Simulation summary

a dielectric-dependent hybrid+SOC predicts that the interface of β-Al₀.₂₅In₀.₅Ga₁.₂₅O₃ with β-Al₀.₇₅In₀.₂₅GaO₃, pseudomorphic on β-Al₀.₅In₀.₅GaO₃(2̄01) (remark: this method failed a lab check: barrier for holes) has a valence band offset (β-Al₀.₂₅In₀.₅Ga₁.₂₅O₃ relative to β-Al₀.₇₅In₀.₂₅GaO₃) of 0.242 eV. r2SCAN+rVV10 with HSE06 band edges predicts that an Y₂O₃ (110) [Ia3̄]/CuAlS₂ (110) [I4̄2d] heterostructure has a valence band offset (Y₂O₃ relative to CuAlS₂) of -2.80 eV and a conduction band offset (Y₂O₃ relative to CuAlS₂) of -0.257 eV. HSE06+SOC predicts that In0.4375Ga0.5625As0.625P0.375/In0.0625Al0.3125Ga0.625P on GaAs(001) has a conduction band offset (In₀.₀₆₂₅Al₀.₃₁₂₅Ga₀.₆₂₅P relative to In₀.₄₃₇₅Ga₀.₅₆₂₅As₀.₆₂₅P₀.₃₇₅) of 0.165 eV, a valence band offset (In₀.₄₃₇₅Ga₀.₅₆₂₅As₀.₆₂₅P₀.₃₇₅ relative to In₀.₀₆₂₅Al₀.₃₁₂₅Ga₀.₆₂₅P) of 0.434 eV, a calculated band gap Eg of In₀.₄₃₇₅Ga₀.₅₆₂₅As₀.₆₂₅P₀.₃₇₅ of 1.20 eV and a calculated band gap Eg of In₀.₀₆₂₅Al₀.₃₁₂₅Ga₀.₆₂₅P of 1.80 eV. r2SCAN+rVV10 with HSE06 band edges gives an YF₃ (010) [Pnma]/SrSe (100) [Fm3̄m] heterostructure a valence band offset (YF₃ relative to SrSe) of -5.67 eV and a conduction band offset (YF₃ relative to SrSe) of 1.70 eV. r2SCAN+rVV10 with HSE06 band edges predicts that a SrCl₂ (111) [Fm3̄m]/TlBiS₂ (0001) [R3̄m] heterostructure has a valence band offset (SrCl₂ relative to TlBiS₂) of -3.74 eV and a conduction band offset (SrCl₂ relative to TlBiS₂) of 2.51 eV. r2SCAN meta-GGA gives Zr3NbN (Pm-3m) a ΔEf of -0.75 eV per atom. r2SCAN with HSE06 band edges gives ScSi/InAs (001) (remark: this method failed a lab check: a barrier's change between two contacts on one III–V crystal; this method failed a lab check: a barrier's change between two nitrides or other such compounds on Si or Ge) an n-type Schottky barrier of -0.465 eV and a p-type Schottky barrier of 0.714 eV. r2SCAN+rVV10 predicts that GeSb₂Te₄ (0001) [R3̄m] on a K₂PtS₂ (013) [Immm] substrate has a work of separation of 0.485 J m⁻², a closest atomic contact across the interface of 3.14 Å and a potential step due to the interface dipole of 0.965 eV.